First-principles data

PBEsol predicts that MnK$_2$Cl$_4$Br$_2$ in I4/mmm, #139 (+1.2% strain applied along the [001] axis) (remark: doubtful) has a harmonic average of the effective mass of holes over crystal directions of 1.197 m_e. HSE06 predicts that B2 PdMn (biaxially strained by +1.2% in the (001) plane) (remark: not the ground state) has a magnetization M of 2.37 Bohr magnetons per atom.